Q: What does DFT-LDA give for monoclinic C₃O₈Sn [#5]?
A: The directional harmonic mean hole mass ⟨1/m_h*⟩⁻¹ is 2.970 m0.

Q: What does DFT (PBE) give for tetragonal HfSe₈SnZr₂ [#82]?
A: The directional harmonic mean hole mass ⟨1/m_h*⟩⁻¹ is 0.376 m0.

Q: What does RPBE give for cubic Ba₂O₆SnZr [#225] (remark: doubtful)?
A: The directional harmonic mean hole mass ⟨1/m_h*⟩⁻¹ is 1.196 m0.

Task: estimate the r2SCAN+D3(BJ) result for trigonal ordered Ga₀.₆₂₅Al₀.₃₇₅Se₀.₇₅S₀.₂₅ [#156].
Answer: directional harmonic mean hole mass ⟨1/m_h*⟩⁻¹ 0.444 m0

Q: What does DFT (PBE) give for AgSrAsS3 [Cc] (remark: doubtful)?
A: The directional harmonic mean hole mass ⟨1/m_h*⟩⁻¹ is 2.137 m0.

Q: What does DFT (PBEsol) give for orthorhombic O₈SiTiZr₂ [#65] (uniaxial strain ∥ [100]: -2%)?
A: The directional harmonic mean hole mass ⟨1/m_h*⟩⁻¹ is 1.891 m0.

Task: estimate the DFT (PBEsol) result for a free-standing 2D crystal of SSeZr (+3% equibiaxial in-plane strain).
Answer: directional harmonic mean hole mass ⟨1/m_h*⟩⁻¹ 0.207 m0, strain energy per atom 17.02 meV per atom and mean in-plane stress (σ_xx + σ_yy)/2 (negative in compression) 2.333 N/m

Q: What does DFT-LDA give for Ga2PAs [P3m1] (+1.6% uniaxial strain along [0001])?
A: The directional harmonic mean hole mass ⟨1/m_h*⟩⁻¹ is 0.165 m0, the strain energy per atom is 2.707 meV per atom and the σ (uniaxial, tension positive) is 2.682 GPa.

Task: estimate the DFT-LDA result for orthorhombic ordered W₀.₅Mo₀.₅Te₂ [#51] (remark: doubtful).
Answer: directional harmonic mean hole mass ⟨1/m_h*⟩⁻¹ 1.483 m0

Q: What does PBE+D3+SOC give for triclinic Al₃AsGa₃P₅ [#1]?
A: The directional harmonic mean hole mass ⟨1/m_h*⟩⁻¹ is 0.260 m0.

Task: estimate the DFT-LDA result for NaAg2PS4 [P-421m] (remark: doubtful).
Answer: directional harmonic mean hole mass ⟨1/m_h*⟩⁻¹ 1.179 m0

Q: What does DFT (r2SCAN) give for cubic Cu₂Se [#224] (remark: doubtful)?
A: The directional harmonic mean hole mass ⟨1/m_h*⟩⁻¹ is 0.775 m0.
Experiment gives Cu2Se (phase not stated) a hole mass of 0.5 m_e (300 K).

Task: estimate the DFT (PBEsol) result for monoclinic BaC₂Cl₂N₂PbS₂ [#6] (uniaxial [010] strain of -2.4%, laterally clamped) (remark: doubtful).
Answer: directional harmonic mean hole mass ⟨1/m_h*⟩⁻¹ 0.893 m0

Q: What does DFT-LDA give for monoclinic Al₂Ga₂O₈Si [#8] (biaxial ε_∥ = +0.75%, (001) plane)?
A: The directional harmonic mean hole mass ⟨1/m_h*⟩⁻¹ is 3.517 m0.

Q: What does TPSS give for trigonal B₆PSb₅ [#156]?
A: The directional harmonic mean hole mass ⟨1/m_h*⟩⁻¹ is 0.215 m0.

Q: What does DFT-LDA give for vacancy-ordered double perovskite Cl₆K₂Ti (remark: doubtful)?
A: The directional harmonic mean hole mass ⟨1/m_h*⟩⁻¹ is 1.115 m0.

Task: estimate the LAK result for orthorhombic O₃PbZr [#38] (biaxial ε_∥ = +0.8%, (001) plane).
Answer: directional harmonic mean hole mass ⟨1/m_h*⟩⁻¹ 0.664 m0, strain energy per atom 1.442 meV per atom and mean in-plane normal stress in the tension-positive convention 2.091 GPa

Task: estimate the DFT (PBEsol) result for rhombohedral ordered Ga₁.₅Al₀.₅O₃ [#146].
Answer: directional harmonic mean hole mass ⟨1/m_h*⟩⁻¹ 1.454 m0

Q: What does DFT (PBEsol) give for orthorhombic ClCsO₃ [#62] (+3.6% biaxial strain parallel to (001), zero out-of-plane strain)?
A: The directional harmonic mean hole mass ⟨1/m_h*⟩⁻¹ is 5.115 m0, the strain energy per atom is 1.946 meV per atom and the mean in-plane normal stress in the tension-positive convention is 0.650 GPa.

Task: estimate the DFT (PBEsol) result for cubic Ag₃I₄Na [#215] (+1.5% biaxial strain parallel to (001), zero out-of-plane strain).
Answer: directional harmonic mean hole mass ⟨1/m_h*⟩⁻¹ 0.543 m0, strain energy per atom 2.295 meV per atom and mean in-plane normal stress in the tension-positive convention 0.733 GPa

Task: estimate the DFT (PBE) result for LiC [Immm].
Answer: directional harmonic mean hole mass ⟨1/m_h*⟩⁻¹ 1.857 m0

Task: estimate the DFT (PBE) result for Te3MoO12 [R-3] (+1% biaxial strain in the (0001) plane) (remark: doubtful).
Answer: directional harmonic mean hole mass ⟨1/m_h*⟩⁻¹ 8.617 m0

Q: What does GLLB-SC give for trigonal AlBN₂ [#156] (biaxial ε_∥ = +3%, (0001) plane)?
A: The directional harmonic mean hole mass ⟨1/m_h*⟩⁻¹ is 0.779 m0.

Task: estimate the DFT (r2SCAN) result for monoclinic ordered Ta₀.₅Nb₀.₅VO₅ [#6].
Answer: directional harmonic mean hole mass ⟨1/m_h*⟩⁻¹ 2.013 m0

Task: estimate the PBEsol+D3(BJ) result for LaSO [Cmce] (+1.5% uniaxial strain along [100], other dimensions held) (remark: doubtful).
Answer: directional harmonic mean hole mass ⟨1/m_h*⟩⁻¹ 0.841 m0

Q: What does DFT (PBEsol) give for monoclinic ordered GaP₀.₂₅As₀.₇₅ [#7] (biaxial ε_∥ = +1%, (010) plane)?
A: The directional harmonic mean hole mass ⟨1/m_h*⟩⁻¹ is 0.092 m0, the strain energy per atom is 1.977 meV per atom and the mean in-plane normal stress in the tension-positive convention is 1.555 GPa.

Q: What does mBJ give for Ag2Al2Se3Te [C2] (remark: doubtful)?
A: The directional harmonic mean hole mass ⟨1/m_h*⟩⁻¹ is 0.669 m0.

Task: estimate the DFT (PBEsol) result for tetragonal BaHf₂O₆Pb [#123] (biaxial ε_∥ = -1.6%, (001) plane) (remark: doubtful).
Answer: directional harmonic mean hole mass ⟨1/m_h*⟩⁻¹ 1.473 m0

Task: estimate the DFT (PBE) result for monoclinic Ge₂Hg₃K₂Te₈ [#5].
Answer: directional harmonic mean hole mass ⟨1/m_h*⟩⁻¹ 0.800 m0

Task: estimate the DFT (PBE) result for monoclinic ordered Ge₁.₅Si₁.₅N₄ [#6] (uniaxial [001] strain of -3%, laterally clamped).
Answer: directional harmonic mean hole mass ⟨1/m_h*⟩⁻¹ 1.215 m0

Task: estimate the DFT (PBEsol) result for monoclinic AsCaO₆V [#8] (biaxial ε_∥ = -1%, (001) plane) (remark: doubtful).
Answer: directional harmonic mean hole mass ⟨1/m_h*⟩⁻¹ 5.822 m0

Q: What does r2SCAN+D3(BJ) give for monoclinic ordered Ge₀.₅Si₀.₅O₂ [#5] (remark: doubtful)?
A: The directional harmonic mean hole mass ⟨1/m_h*⟩⁻¹ is 3.451 m0.